Computed values

SnGa$_{4}$Sb$_{2}$S (space group Fmm2) / MACE-MPA-0+D3(BJ) (machine-learned potential) / θ$_{D}$ from elastic constants 207.7 K
Ba$_{2}$Ru$_{7}$O$_{18}$ (barium ruthenium oxide) (space group P$\bar{1}$), Mn$_\text{Ru}$ center (site 3 of 4), 1 in 7 / DFT (r2SCAN) (remark: doubtful) / substitution energy -2.02 eV
Pt-Ni compound Pt$_{5}$Ni (space group P$\bar{6}$2m) / MEAM (force field) / cell volume per atom 14.5 A^3/atom
K$_{2}$ZnBr$_{4}$ (potassium zinc bromide) (space group P2$_{1}$/m), V$_\text{Zn}$ (q = 0) center, 28-atom cell / DFT (PBEsol) / max. displacement of host atoms 1.777 Å
SnGeSSe (space group Pmmn), (100) surface, 9.9 Å film / HISS / calculated bandgap energy 0.00 eV
Sc-Ag-Sn compound ScAgSn (space group P6$_{3}$mc), (10$\bar{1}$0) surface plane, 7.9 Å film / DFT (LDA) / DOS within ~0.2 eV of E$_{F}$ 0.665 states/eV per atom
ordered In$_{0.2}$Al$_{0.8}$P$_{0.4}$As$_{0.6}$(100) surface (space group Imm2), 4.0 Å film / PBEsol+D3(BJ) (remark: doubtful: it includes the strain energy of another functional's geometry) / γ$_{surf}$ 0.90 J/m2
Ti-Ru-Pd compound Ti$_{3}$RuPd$_{4}$ (space group P4/mmm), (110) surface plane, 4.5 Å film / BEEF-vdW / DOS within ~0.2 eV of E$_{F}$ 0.852 states/eV per atom
stannite ZnCu$_{2}$SiTe$_{4}$, Co$_\text{Zn}$ center, 1 in 4 / hybrid DFT (HSE06) / calculated largest energy gap near the Fermi level 0.854 eV / calculated E$_{LUMO}$ − E$_{HOMO}$ 0.854 eV / net spin magnetization integrated over the cell 3 μB / largest on-site spin moment 2.480 μB; vs experimental value: undoped ZnCu2SiTe4 (tetragonal, I-42m): band gap = 1.47 eV
Ca-La-Ni-Cu compound CaLaNiCu (space group Amm2), (110) surface plane, 8.5 Å film / hybrid DFT (HSE06) / work function 2.91 eV
Sc4VRu5 (space group P4/mmm), neutral Ru-on-V antisite, 40-atom cell, from the pure elements / PET-OMat-S (machine-learned potential) / formation enthalpy 1.68 eV
ordered ZrTiGe$_{0.5}$Si$_{0.5}$ (space group P4mm) / DFT (r2SCAN) / DOS within ~0.4 eV of E$_{F}$ 0.778 states/eV per atom
Ga$_{2}$NiCo$_{2}$IrFe$_{2}$ (space group P$\bar{4}$m2), V$_\text{Ir}$ (q = 0) center, 32-atom cell / DFT (PBEsol) / mean outward NN displacement Δr around the defect -0.070 Å / max. displacement of host atoms 0.143 Å
RbAgI2 (space group I-4m2), (100) surface, 4.5 Å film / hybrid DFT (HSE06) / valence band maximum below the vacuum level 5.98 eV
Cd3Zn2S3Te2 (space group Cm), (010) surface, 4.2 Å film / PET-OMat-S (machine-learned potential) / γ$_{surf}$ 0.20 J/m2
Mg-Ir-Cu compound Mg$_{3}$IrCu (space group Cmcm) / DFT (PBEsol) / θ$_{D}$ from elastic constants 266.7 K
MgLa$_{2}$Pd$_{3}$As$_{4}$ (magnesium lanthanum palladium arsenide) (space group P$\bar{4}$m2), V$_\text{La}$ (q = 0) center, 40-atom cell / N12-SX / DOS within ~0.4 eV of E$_{F}$ 0.279 states/eV per atom
Ba$_{2}$SO (space group P$\bar{4}$m2) / DFT (PBEsol) / bulk elastic modulus 37 GPa
VMo$_{2}$TaS$_{8}$ (vanadium molybdenum tantalum sulfide) (space group Pmm2) / PBEsol+DMFT / max. long-lived d moment (PM state) 0.279 μB / largest instantaneous d-electron local moment 1.796 μB
Y$_{4}$Zr$_{4}$BiSb$_{3}$ (yttrium zirconium bismuth antimonide) (space group Amm2) / DFT (PBEsol) / cell volume per atom 24.7 A^3/atom
Nb2Pt9Al (space group P4/mmm), neutral Pt vacancy (site 3 of 4), 24-atom cell / v2-sregTM (remark: doubtful: the average over energy may be far from the value at the Fermi level itself, and can even change the other way) / DOS within ~0.4 eV of E$_{F}$ 0.677 states/eV per atom
In2GaP2As (space group Cm), neutral In vacancy (site 1 of 4), 36-atom cell, from the pure elements / DFT (r2SCAN) / formation enthalpy 4.57 eV
CdCo$_{3}$O$_{4}$ (cadmium cobalt oxide) (space group Pm$\bar{3}$m) / WC (remark: not the ground state; doubtful: it includes the strain energy of another functional's geometry) / ΔE$_{mix}$ vs. Fm$\bar{3}$m CdO and Fm$\bar{3}$m CoO 156.2 meV/atom
NiAu4Cu2 (space group I4/mmm) / hybrid DFT (HSE06) / DOS within ~0.4 eV of E$_{F}$ 0.280 states/eV per atom